{"formula": "a-InGaZnO (In:Ga:Zn = 2:3:1)", "case": "O atom (bonded to 2 Ga and 1 Zn; 2.66 Å from the defect) at an O vacancy with one H 2.0 Å away (charge -1; as H on metal; the missing O was bonded to 1 In and 2 Ga; the metals nearest to the vacant site are In at 1.5 Å, Ga at 2.0 Å, Ga at 2.6 Å, Zn at 3.3 Å and Ga at 3.4 Å)", "xc": "HSE06 on r²SCAN geometries", "remark": "such values missed their lab check; a learned potential made the glass; it may ionize in a larger cell; metals trap two of the electrons, and in HSE06 such forms are almost never as stable as charge +1", "quadrupole coupling C_Q of ¹⁷O [MHz]": 5.79}
{"formula": "amorphous In-Zn mixed oxide with a molar In-to-Zn ratio of 1:2", "case": "O atom (bonded to 1 In and 3 Zn; 3.19 Å from the defect) at an O vacancy holding one H (charge -1; as H on metal; the missing O was bonded to 4 Zn; nearest metals Zn at 1.7 Å, Zn at 1.7 Å, Zn at 1.9 Å, Zn at 2.3 Å and Zn at 3.2 Å)", "xc": "LAK on r²SCAN geometries", "remark": "such values missed their lab check; a learned potential made the glass; it may ionize in a larger cell; metals trap two of the electrons, and in HSE06 such forms are almost never as stable as charge +1", "quadrupole coupling C_Q of ¹⁷O [MHz]": -1.78}
{"formula": "amorphous In-Zn mixed oxide with a molar In-to-Zn ratio of 2:1", "case": "O atom (bonded to 2 In and 2 Zn; to 3 In and 2 Zn without the defect; 2.59 Å from the defect) at interstitial H (charge -1; as H on metal; nearest metals In at 1.9 Å, In at 1.9 Å, In at 2.5 Å, In at 3.1 Å and In at 3.4 Å)", "xc": "LAK on r²SCAN geometries", "remark": "such values missed their lab check; a learned potential made the glass; the structure isn't a minimum in HSE06; usually not the lowest form at this charge; includes a lasting rearrangement of the glass", "quadrupole coupling C_Q of ¹⁷O [MHz]": 2.75}
{"formula": "a-InGaZnO (In:Ga:Zn = 10:1:1)", "case": "O atom (bonded to 3 In and 1 Ga; 2.90 Å from the defect) at an O vacancy holding two H (charge 0; as two H on metals; the missing O was bonded to 2 Ga and 1 Zn; nearest metals Ga at 1.6 Å, Ga at 2.1 Å, Zn at 2.1 Å, Ga at 3.2 Å and In at 3.5 Å)", "xc": "HSE06 on r²SCAN geometries", "remark": "such values missed their lab check; a learned potential made the glass; includes a lasting rearrangement of the glass", "quadrupole coupling C_Q of ¹⁷O [MHz]": -2.11}